First-principles data

Sc₅Hf₃As₈ in R-3m was studied in r2SCAN meta-GGA, where its calculated band gap equals 0.00 eV. La₄Co₃CrO₁₂ in P-1 was studied in HSE06 hybrid DFT, where its calculated band gap equals 2.26 eV. SrCaRuO₄ in I4mm was studied in HSE06 hybrid DFT, where its calculated band gap equals 0.00 eV. Mn3O5 in P-1 was studied in HSE06 hybrid DFT, where its calculated band gap equals 0.07 eV.